HSE06 run on cesium strontium nitride CsSrN₉ (C2/c, No. 15), substitutional C impurity at the N site (CN) (site 2 of 5), 1 in 36 finished: theoretical largest energy gap near the Fermi level = 2.374 eV, theoretical energy gap between occupied and unoccupied states = 2.125 eV, total spin moment per cell = 1 μ_B, max. atomic spin moment ms = 0.291 μ_B
r2SCAN+rVV10 run on cadmium manganese bromide CdMn₂Br₆ (P-31m, No. 162) finished: volume per atom = 27.3 Å^3/atom
r2SCAN run on BrCsF₂Sn (Cm, No. 8), (010) surface plane, 7.1 Å film finished: IP = 5.91 eV
HSE06@PBE run on lead tin telluride PbSnTe₂ (Amm2, No. 38), two-dimensional crystal, 1 layer finished: theoretical VBM–CBM gap = 1.20 eV
r2SCAN+D4 run on MgS2 (R-3m), (11-20) surface, 7.9 Å film finished: theoretical minimum direct band gap = 1.696 eV
HSE06 run on SrNi4SbAs2 (P4/mmm), neutral Ni-on-As antisite, 32-atom cell finished: mean density of states in a window of roughly ±0.4 eV centred on EF = 0.530 states/eV per atom
HISS run on Mg₅HfAu₆ intermetallic (C2/m, No. 12), (100) surface plane, 20.9 Å film finished: theoretical VBM–CBM gap = 0.00 eV
HSE12s run on BKS₂ (R-3c, No. 167) finished: theoretical VBM–CBM gap = 3.85 eV
MS1 run on Zr3Ag5, (110) film, about 7 Å thick finished: mean density of states in a window of roughly ±0.2 eV centred on EF = 0.677 states/eV per atom
r2SCAN run on BrH₂Lu, neutral vacant Lu site (VLu) in a sheet, 32-atom cell, from the pure elements finished: E_f = 6.68 eV
PBEsol run on PdNi₆ intermetallic (R-3m, No. 166), (11-20) surface plane, 5.0 Å film finished: work function φ = 4.65 eV
WC run on HfFeB4 (Cmmm), (010) surface, 9.0 Å film finished: mean density of states in a window of roughly ±0.2 eV centred on EF = 0.359 states/eV per atom
HSE06 run on A15 IrNb₃, substitutional Sb impurity at the Ir site (SbIr), 1 in 8 finished: energy of substitution = 1.47 eV
PBEsol run on Cu2ZnBr4 (I-42m), (101) surface, 14.9 Å film finished: IP = 5.48 eV
optB88-vdW run on CsCl-type AlRu, substitutional Re impurity at the Al site (ReAl), 1 in 16 (remark: doubtful: it includes the strain energy of another functional's geometry) finished: energy of substitution = 0.96 eV
r2SCAN run on sodium mercury selenide NaHgSe (C2/m, No. 12), (010) surface plane, 10.7 Å film finished: theoretical VBM–CBM gap = 1.91 eV
HSE12 run on Al₅As₃BN₃ (P3m1, No. 156), substitutional C impurity at the N site (CN) (site 1 of 3), 1 in 12 finished: mean density of states in a window of roughly ±0.4 eV centred on EF = 0.051 states/eV per atom
r2SCAN+SOC run on SrNiCuGa (R3m), Li substituting for Cu, 1 in 8 finished: mean density of states in a window of roughly ±0.4 eV centred on EF = 0.537 states/eV per atom
HSE06 run on Sc2BiSbO8 (Immm) finished: theoretical VBM–CBM gap = 2.34 eV
r2SCAN run on Na2Li2IrO4 (C2/m), (001) surface, 6.0 Å film finished: work function φ = 2.60 eV
PBEsol run on LuPtSn intermetallic (P-62m, No. 189), (10-10) surface plane, 12.8 Å film finished: mean density of states in a window of roughly ±0.2 eV centred on EF = 0.521 states/eV per atom
HSE06 run on calcium gallium silicide Ca₃Ga₄Si₂, (110) slab, about 8 Å thick (on the ordered crystal's own axes), with Y for the outermost Ca (remark: doubtful: this k-mesh is coarse for a metal) finished: work function φ = 4.29 eV
LDA run on titanium tin carbide Ti₃SnC (Pm-3m, No. 221) finished: mean density of states in a window of roughly ±0.4 eV centred on EF = 1.098 states/eV per atom
HLE17 run on molybdenum chromium carbide Mo₃CrC₄ (Imm2, No. 44), (100) surface plane, 4.3 Å film finished: work function φ = 4.71 eV
PBEsol run on Ca2Ru2O7 (I41/amd), Ga substituting for Ca, 1 in 8 finished: mean density of states in a window of roughly ±0.4 eV centred on EF = 0.542 states/eV per atom
MACE-MPA-0 (machine-learned potential) run on hafnium indium phosphide Hf₃InP (Cmcm, No. 63) finished: ΘD (elastic) = 239.2 K
MS0 run on LaY3Hf3 (Amm2) finished: heat of formation = 0.16 eV/atom
r2SCAN+D3(BJ) run on As₄Ga₅P (I-4m2, No. 119) finished: volume per atom = 21.9 Å^3/atom
rVV10 run on P₂STe₂ (C2/m, No. 12) finished: VRH shear modulus G = 23.70 GPa, polycrystalline Young's modulus (Hill) = 59.34 GPa, Hill-averaged Poisson ratio = 0.252
r2SCAN run on BaCaMn4Bi4 (Pm) (remark: not the ground state) finished: D_calc = 7.292 g/cm3, mean nearest-neighbour distance = 2.965 Å, lattice parameter a = 8.089 Å, b-axis lattice constant = 4.277 Å, c-axis lattice parameter = 8.164 Å, lattice angle β of the conventional cell = 96.16 degrees
MACE-MPA-0+D3(BJ) (machine-learned potential) run on Hg₆SeTe₅ (P2, No. 3), neutral vacant Te site (VTe) (site 1 of 3), 24-atom cell, from the pure elements finished: E_f = 1.05 eV
r2SCAN+SOC run on C₂GaSTi₄ (P-6m2, No. 187) finished: mean density of states in a window of roughly ±0.4 eV centred on EF = 0.325 states/eV per atom